La2PdPt4Sb3 (P-4m2) / DFT (r2SCAN) / reflectance (450 nm): 41 % / reflectance (550 nm): 49 % / reflectance (633 nm): 48 % / reflectance (650 nm): 48 %
Ba2In15Bi2 (R-3m) / DFT (r2SCAN) / reflectance (450 nm): 78 % / reflectance (550 nm): 76 % / reflectance (633 nm): 77 % / reflectance (650 nm): 77 %
Mg5Pd4Al4 (I4/m) / DFT (r2SCAN) / reflectance (450 nm): 71 % / reflectance (550 nm): 66 % / reflectance (633 nm): 70 % / reflectance (650 nm): 71 %
SrScPt2 (P4/mmm) / DFT (r2SCAN) / reflectance (450 nm): 40 % / reflectance (550 nm): 55 % / reflectance (633 nm): 59 % / reflectance (650 nm): 60 %